Within DFT (PBEsol), HgIn4SSeTe [P2/m] (superlattice with 3/3 periodicity) is found to have an E_form of -0.30 eV per atom.
In3GaTeSeS2 [Pm] (1 + 1 superlattice) was studied in r2SCAN meta-GGA (remark: doubtful: it includes the strain energy of another functional's geometry), where its E_form equals -0.57 eV per atom.
Within DFT (PBEsol), Zr3GaN [Cmcm] is found to have an E_form of -1.19 eV per atom.
Br2CaPbSe2Tl2 [R3m] (superlattice with 1/1 periodicity) was studied in rev-vdW-DF2, where its E_form equals -1.14 eV per atom.
Within MS2, BaGeHg [P63/mmc] (remark: doubtful: it includes the strain energy of another functional's geometry) is found to have an E_form of -0.60 eV per atom.
Within r2SCAN meta-GGA, Ge2BiAsSe2 [Cm] (1 + 1 superlattice) (remark: doubtful: it includes the strain energy of another functional's geometry) is found to have an E_form of -0.10 eV per atom.
CoNiPt4 [P4/nmm] was studied in PET-OMat-S (machine-learned potential), where its E_form equals -0.09 eV per atom.
Within DFT (PBEsol), ordered MgS0.5Se0.25Te0.25 [P-4m2] is found to have an E_form of -1.19 eV per atom.